Calculated properties

| compound | system | functional | remark | NQCC C_Q for Ga-71 [MHz] | quadrupolar asymmetry |
|---|---|---|---|---|---|
| amorphous InGaZnO<sub>4</sub> cooled from the melt at 3 K/ps | Ga atom (neighbours O at 1.81, 1.83 and 1.89 Å; H at 1.65 Å; nearest metal Zn at 3.04 Å; 1.65 Å from the defect) at an O vacancy holding one H (charge +1; as H on metal; the missing O was bonded to 2 In and 1 Ga; nearest metals Ga at 1.9 Å, In at 2.0 Å, In at 2.4 Å, Ga at 3.3 Å and Zn at 3.4 Å) | LAK on r2SCAN geometries | such values missed their lab check; a learned potential made the glass | -13.6 | 0.50 |